Calculated properties

Within PET-MAD-S 1.6 (machine-learned potential), NaSrAs (#216) is found to have a shear modulus (Hill average) of 17.71 GPa, a Young's modulus (Hill average) of 44.71 GPa, an elastic constant C11 of 63.32 GPa, an elastic constant C12 of 15.36 GPa, an elastic constant C44 of 14.43 GPa and a Poisson's ratio (Hill average) of 0.262.
Ca2SiSe5 (#8) was studied in SevenNet-l3i5 (machine-learned potential), where its shear modulus (Hill average) equals 10.12 GPa, its Young's modulus (Hill average) equals 25.09 GPa, its Poisson's ratio (Hill average) equals 0.240, its longitudinal speed of sound in a polycrystal equals 2.761 km/s, its transverse speed of sound in a polycrystal equals 1.616 km/s and its elastic Debye temperature equals 177.9 K.